First-principles data

## AgBr2Cl (space group Cm, monoclinic)
r²SCAN results
bulk modulus: 21 GPa

## α-silicon nitride (space group P31c, trigonal)
r2SCAN+rVV10 results
shear modulus G: 144 GPa
Young's modulus E: 360 GPa
measured: Young's modulus 320 GPa (α, ceramic); Si3N4 (phase not stated): shear modulus 126 GPa

## DyMgIn(30-31) surface (space group P-62m, hexagonal)
r²SCAN results
WF: 3.77 eV

## Mn2ZnGa (space group P4/mmm, tetragonal)
r²SCAN results
calculated band gap: 0.00 eV

## CdAs2 (space group I4122), (321) surface
r2SCAN+rVV10 results
E_surf: 0.70 J/m2

## Sc2ZnN (space group Cmcm)
r²SCAN results
calculated band gap: 0.00 eV

## L11 PdAg(02-21) surface (space group R-3m, rhombohedral)
r²SCAN results
WF: 4.67 eV

## zircon erbium orthovanadate
HSE06 results
remark: 4f levels left out
calculated smallest valence-to-conduction band separation at the same k-point: 4.48 eV

## V4C3(010) surface (space group Cmmm, orthorhombic)
r²SCAN results
E_surf: 2.23 J/m2

## lithium dihydrogen phosphate (space group Pna21, orthorhombic)
r²SCAN results
shear modulus G: 20 GPa
Young's modulus E: 51 GPa

## Sr3Ga2O6 (space group I4/mmm, tetragonal)
r2SCAN+rVV10 results
ρ: 5.59 g/cm3
E_hull (compound itself excluded from the hull): 3 meV per atom
E_coh: 5.35 eV per atom

## LiSr3RuO6 (space group R-3c, rhombohedral), transition: Néel
HSE06 fit to orders results
Néel temperature in the mean-field approximation from a fit to HSE06 energies of magnetic configurations: 59 K
Curie-Weiss temperature from HSE06 energy mapping: -56 K
width of the magnon spectrum from mapping HSE06 energies of magnetic orders onto a spin model: 11 meV
magnon velocity from HSE06 energy mapping: 6.7 km/s